[PBE0-D3(BJ)//ωB97X-D3(BJ)] the gas-phase dissociative ionization e⁻ + CoOF → CoO + F⁺ + 2 e⁻ (remark: not checked against measurements): thermochemical threshold at 0 K = 22.45 eV
[B2GP-PLYP-D3(BJ)//ωB97X-D3(BJ)] polar dissociation of an isolated TaCl5(CO) molecule to TaCl4(CO)⁺ and Cl⁻ by electron impact (remark: not checked against measurements): thermochemical threshold at 0 K = 7.23 eV
[PBE0-D3(BJ)//ωB97X-D3(BJ)] gas-phase dissociative electron attachment e⁻ + RuCpEt(CO) → RuEt(CO)⁻ + Cp (remark: not checked against measurements; a ground state's spin is unsure): thermochemical threshold at 0 K = 3.25 eV
[r2SCAN-D4//ωB97X-D3(BJ)] gas-phase ion-pair formation e⁻ + ZnMe(iPr) → ZnMe⁻ + iPr⁺ + e⁻ (remark: not checked against measurements): thermochemical threshold at 0 K = 9.10 eV
[B2GP-PLYP-D3(BJ)//ωB97X-D3(BJ)] gas-phase dissociative electron attachment e⁻ + GeMe(vinyl) → GeMe⁻ + C2H3 (remark: not checked against measurements): thermochemical threshold at 0 K = 2.48 eV
[CCSD(T)//ωB97X-D3(BJ)] gas-phase EI fragmentation pathway CClBr2I + e⁻ → CClBr2 + I⁺ + 2e⁻: thermochemical threshold at 0 K = 11.90 eV
[PBE0-D3(BJ)//ωB97X-D3(BJ)] gas-phase dissociative ionization e⁻ + PH2(NHtBu) → PH(NHtBu) + H⁺ + 2 e⁻ (remark: not checked against measurements): thermochemical threshold at 0 K = 16.67 eV
[r2SCAN-D4//ωB97X-D3(BJ)] gas-phase ion-pair formation e⁻ + Ta(NEtMe)3 → Ta(NEtMe)2⁺ (rearranged) + NEtMe⁻ + e⁻ (remark: not checked against measurements; a ground state's spin is unsure): thermochemical threshold at 0 K = 8.27 eV